Computed values

Crystal & Symmetry & System & Functional & Remark & Surface energy σ [J m⁻²] & measured \\
\hline
tetragonal Au1 Cu2 & I4$_{1}$/amd & (001)-oriented surface, 5.7 Å thick film & r2SCAN+rVV10+SOC & - & 1.54 & - \\
monoclinic As1 Ba2 N1 Zn1 & P2$_{1}$/m & (010)-oriented surface, 6.2 Å thick film & HSE & - & 0.84 & - \\
tetragonal Cu1 Ge1 Si1 Ti1 & P4/nmm & (100)-oriented surface, 7.2 Å thick film & r2SCAN+rVV10 & - & 2.19 & - \\
orthorhombic Ge3 Sc1 & Cmcm & (001)-oriented surface, 5.7 Å thick film & r2SCAN+SOC & doubtful: it includes the strain energy of another functional's geometry & 1.14 & - \\
hexagonal Bi2 Ga1 Zr6 & P-62m & (10-10)-oriented surface, 13.3 Å thick film & HSE & doubtful: it includes the strain energy of another functional's geometry & 1.52 & - \\
trigonal Co1 Cu1 Pd1 Sn1 & P3m1 & (11-20)-oriented surface, 7.8 Å thick film & r²SCAN & - & 0.08 & - \\
orthorhombic Mo1 Si1 Ta1 & Pnma & (100)-oriented surface, 6.8 Å thick film & PET-MAD-S 1.6 (machine-learned potential) & - & 3.30 & - \\
tetragonal Ag1 Cu2 Ni1 & I4/mmm & (100)-oriented surface, 5.6 Å thick film & DFT-LDA & doubtful: it includes the strain energy of another functional's geometry & 1.93 & - \\
hexagonal B1 C1 Na1 & P6$_{3}$/mmc & (11-20)-oriented surface, 7.0 Å thick film & GGA-PBEsol & - & 1.55 & - \\
tetragonal B1 Fe1 Sr1 & P4/nmm & (100)-oriented surface, 5.5 Å thick film & PET-OMat-S (machine-learned potential) & - & 1.15 & - \\
GaAlBi2 & I-42d & (110) surface, 6.7 Å film & DFT-LDA & doubtful: it includes the strain energy of another functional's geometry & 0.56 & - \\
orthorhombic Al2 Lu1 Ni1 & Cmcm & (001)-oriented surface, 6.8 Å thick film & r2SCAN+rVV10 & - & 2.14 & - \\
tetragonal Au4 Pt1 Y5 & P4/mmm & (110)-oriented surface, 5.0 Å thick film & r²SCAN & - & 1.06 & - \\
tetragonal Ir3 Rh2 & I4/mmm & (110)-oriented surface, 7.6 Å thick film & r²SCAN & - & 3.06 & - \\
orthorhombic Mo3 Si3 Ti2 & Ibam & (010)-oriented surface, 9.7 Å thick film & DFT-LDA & doubtful: it includes the strain energy of another functional's geometry & 2.95 & - \\
trigonal Ir1 Pd2 Te6 & P-31m & (10-10)-oriented surface, 6.2 Å thick film & HISS & doubtful: it includes the strain energy of another functional's geometry & 0.60 & - \\
hexagonal In1 S2 Sc1 & P6$_{3}$/mmc & (11-20)-oriented surface, 5.5 Å thick film & r²SCAN & - & 0.68 & - \\
tetragonal Ag1 Sc2 Zr2 & I4/mmm & (110)-oriented surface, 9.0 Å thick film & GGA-PBEsol & - & 1.41 & - \\
tetragonal O1 Zn1 & I4/m & (110)-oriented surface, 5.8 Å thick film & GGA-PBEsol & - & 0.52 & - \\
tetragonal In4 Rh1 Sc5 & P4/mmm & (110)-oriented surface, 8.9 Å thick film & PET-OMat-S (machine-learned potential) & - & 1.00 & - \\
BaCaO2 & Pnma & (010) surface, 3.7 Å film & r²SCAN & - & 0.61 & - \\
cubic Au1 In1 Sc1 Zn1 & F-43m & (110)-oriented surface, 4.7 Å thick film & PET-OMat-S (machine-learned potential) & - & 0.79 & - \\
tetragonal Cu2 O2 S2 Sr2 Zn1 & I4/mmm & (100)-oriented surface, 6.0 Å thick film & r²SCAN & - & 0.89 & - \\
cubic Mo1 Nb1 & Fd-3m & (001)-oriented surface, 12.8 Å thick film & HISS & doubtful: it includes the strain energy of another functional's geometry & 3.51 & - \\
hexagonal Ca3 Sn1 & P6$_{3}$/mmc & (0001)-oriented surface, 11.1 Å thick film & PET-MAD-S 1.6 (machine-learned potential) & - & 0.69 & - \\
baddeleyite-type TiO2 & P21/c & (010) surface, 7.3 Å film & GGA-PBEsol & - & 1.96 & TiO2 (rutile, P42/mnm): mean surface energy = 2.2 J/m² (anhydrous surface) \\
rhombohedral Al1 Ti1 & R-3m & (10-11)-oriented surface, 10.0 Å thick film & HISS & doubtful: it includes the strain energy of another functional's geometry & 1.67 & - \\
NpAsS & P4/nmm & (100) surface, 3.8 Å film & PET-OMat-S (machine-learned potential) & - & 0.75 & - \\
Fr2AsOF5 & I4mm & (100) surface, 12.7 Å film & GGA-PBEsol & doubtful: the cell isn't fully relaxed & 0.13 & - \\
wurtzite LiBr & P6$_{3}$mc & (10-10)-oriented surface, 3.6 Å thick film & GGA-PBEsol & - & 0.15 & - \\
trigonal Ba2 Pd1 Sn6 & P-3m1 & (10-10)-oriented surface, 5.9 Å thick film & HSE & doubtful: it includes the strain energy of another functional's geometry & 0.38 & - \\
TiPdCuIn & F-43m & (110) surface, 11.1 Å film & r²SCAN & - & 1.57 & - \\